Computed values

When a metal with a share of the trapped electrons at an O vacancy holding one H (charge -1; with two electrons trapped on metals) in amorphous InGaZnO4 (cooled at 3 K/ps) is calculated with HSE06 on r2SCAN geometries (remark: such values missed their lab check, which had only other elements; a learned potential made the glass; some sites may ionize in a larger cell; some sites include a lasting rearrangement of the glass; most sites are probably less stable than at charge +1), the ¹¹⁵In C_Q magnitude (mean of 16 In sites) is 259 MHz, the unsigned quadrupolar coupling C_Q of the ¹¹⁵In nucleus, lowest value among 16 sites where the species is In is 125 MHz, the ¹¹⁵In nuclear quadrupole coupling constant C_Q (absolute value, maximum over 16 indium sites) is 425 MHz, the 1σ spread in the magnitude of C_Q(¹¹⁵In) across 16 In sites is 102 MHz, the mean abs(C_Q) of ¹¹⁵In bonded to 3 O (4 sites) is 358 MHz and the mean abs(C_Q) of ¹¹⁵In bonded to 4 O (4 sites) is 217 MHz.